Crystal  Functional  Remark  Height of the ruthenium atom over the uppermost atoms of the pristine surface [Å]  off-site displacement of Ru [Å]  Shortest Ru–Ti distance [Å]  Shortest Ru–Si distance [Å]  Bader charge on Ru [e]  Δr_max (host atoms) [Å]
Ti5Si3(0001) slab with one Ru atom substituted at the Si site 5.1 Å below its Si/Ti-terminated surface  rev-vdW-DF2  run without spin, though it may be magnetic  -5.12  0.15  2.58  2.81  -1.75  0.12